We ran r²SCAN on the (010) surface of BiMnSe3 (P21/m) (7.3 Å film) (remark: doubtful) and found that its work function is 4.54 eV.
We ran r²SCAN on the (11-20) surface of Fe (P6/mmm) (9.5 Å film) (remark: doubtful) and found that its work function is 4.92 eV. When Fe (Im-3m) is measured, the work function is 4.31 eV (average of many determinations).
We ran r²SCAN on the (010) surface of Pb4SnSe2Te3 (C2/m) (6.7 Å film) (remark: doubtful) and found that its work function is 4.16 eV.
When the (110) surface of Ag2Al (C2/c) (8.2 Å film) is calculated with r²SCAN+rVV10 (remark: doubtful: a label or description may not fit the structure that was computed), the work function is 4.31 eV.
We ran WC on a (311) film of PtAl2 (platinum dialuminide) (about 7 Å thick, with indium in place of the outermost aluminum) and found that its work function is 4.17 eV.
We ran GGA-PBEsol on a (11-20) film of Ni2AgIn2 (about 9 Å thick, with gold in place of the outermost silver) and found that its work function is 4.50 eV.
We ran HSE on the (0001) surface of Pt8Ag (P-31m) (6.8 Å film) and found that its work function is 5.96 eV.
We ran HSE on the Pt5Cu2Ga (100) surface (Pbam) (8.1 Å thick layer) and found that its work function is 5.00 eV.